Computed values

We ran r²SCAN on FeAl2 (P4/mmm) and found that its largest atomic moment is 1.79 μB, its magnetisation is 0.00 T, its size of the spin polarisation at Fermi level is 0.00 % and its lead of parallel spins over the best other order is -83.2 meV per magnetic atom. We ran r2SCAN+rVV10 on triclinic VMoS4F (P1) (remark: the magnetic order is undecided) and found that its largest atomic moment is 1.65 μB, its magnetisation is 0.11 T, its size of the spin polarisation at Fermi level is 17 % and its lead of parallel spins over the best other order is 0.0 meV per magnetic atom. When cubic Ag2MnV3S8 (P213) is calculated with r2SCAN+rVV10, the largest atomic moment is 3.35 μB, the magnetisation is 0.36 T, the size of the spin polarisation at Fermi level is 99 % and the lead of parallel spins over the best other order is 32 meV per magnetic atom. We ran r2SCAN+U on triclinic Fe9O10 (P-1) and found that its largest atomic moment is 3.93 μB, its magnetisation is 0.35 T and its lead of parallel spins over the best other order is -45 meV per magnetic atom. Experiment gives Fe0.9O (alloy, Fm-3m) a saturation magnetisation of 0.276 T (low temperature, anomalous ferromagnetic-like off-stoichiometric sputtered film, antiferromagnetic in bulk, SQUID magnetometry). We ran r²SCAN on Ti5W3In2 (Pmmm) (remark: the magnetic order is undecided) and found that its largest atomic moment is 0.59 μB, its magnetisation is 0.03 T, its size of the spin polarisation at Fermi level is 3 % and its lead of parallel spins over the best other order is 2 meV per magnetic atom. When triclinic Hf2MoO6 (P-1) is calculated with r2SCAN+U (remark: the magnetic order is undecided), the largest atomic moment is 1.15 μB, the magnetisation is 0.23 T and the lead of parallel spins over the best other order is 0.0 meV per magnetic atom. When rhombohedral Y6B (R-3m) is calculated with r²SCAN (remark: the magnetic order is undecided), the largest atomic moment is 0.50 μB, the magnetisation is 0.00 T, the size of the spin polarisation at Fermi level is 0.00 % and the lead of parallel spins over the best other order is 0.0 meV per magnetic atom. We ran r²SCAN on monoclinic Mn2Au3Si (P21/m) and found that its largest atomic moment is 4.24 μB, its magnetisation is 0.00 T, its size of the spin polarisation at Fermi level is 5 % and its lead of parallel spins over the best other order is -88 meV per magnetic atom. We ran r²SCAN on monoclinic Fe5N (C2/m) and found that its largest atomic moment is 2.69 μB, its magnetisation is 2.35 T, its size of the spin polarisation at Fermi level is 28 % and its lead of parallel spins over the best other order is 161 meV per magnetic atom. When MnBe2Sb (P4/nmm) is calculated with r2SCAN+rVV10, the largest atomic moment is 3.10 μB, the magnetisation is 0.00 T, the size of the spin polarisation at Fermi level is 0.00 % and the lead of parallel spins over the best other order is -217 meV per magnetic atom. We ran r2SCAN+rVV10 on orthorhombic GeTaS4 (Imm2) and found that its largest atomic moment is 0.30 μB, its magnetisation is 0.00 T, its size of the spin polarisation at Fermi level is 1 % and its lead of parallel spins over the best other order is -31 meV per magnetic atom. When orthorhombic Zn3V2N5 (Cmc21) is calculated with r²SCAN, the largest atomic moment is 0.56 μB, the magnetisation is 0.00 T and the lead of parallel spins over the best other order is -7 meV per magnetic atom. We ran GGA-PBEsol on monoclinic Fe7Co3Al10 (P2/m) (remark: the magnetic order is undecided) and found that its largest atomic moment is 0.68 μB, its magnetisation is 0.21 T, its size of the spin polarisation at Fermi level is 69 % and its lead of parallel spins over the best other order is 3 meV per magnetic atom. When orthorhombic NiB4N4 (Pmm2) is calculated with r²SCAN (remark: the magnetic order is undecided), the largest atomic moment is 0.83 μB, the magnetisation is 0.10 T, the size of the spin polarisation at Fermi level is 47 % and the lead of parallel spins over the best other order is 0.0 meV per magnetic atom. We ran r2SCAN+U on rhombohedral Ni3VO5 (R-3m) and found that its largest atomic moment is 1.67 μB, its magnetisation is 0.00 T and its lead of parallel spins over the best other order is -70 meV per magnetic atom. We ran r2SCAN+rVV10 on monoclinic Bi2MnHfS6 (P21/c) and found that its largest atomic moment is 4.25 μB, its magnetisation is 0.00 T and its lead of parallel spins over the best other order is -13 meV per magnetic atom.